{"formula": "IrVTe4", "sg": "Pmn21, no. 31", "xc": "r2SCAN+rVV10", "volume [A^3/atom]": 25.5}
{"formula": "Cu8Ag", "sg": "I4/mmm, no. 139", "xc": "DFT (r2SCAN)", "ε2 at 0.5 eV excluding the intraband (Drude) term": 23, "ε2 at 0.75 eV excluding the intraband (Drude) term": 4.9, "ε2 at 1 eV excluding the intraband (Drude) term": 1.9, "ε2 at 1.25 eV excluding the intraband (Drude) term": 0.90, "ε2 at 1.5 eV excluding the intraband (Drude) term": 0.66, "ε2 at 2 eV excluding the intraband (Drude) term": 7.1}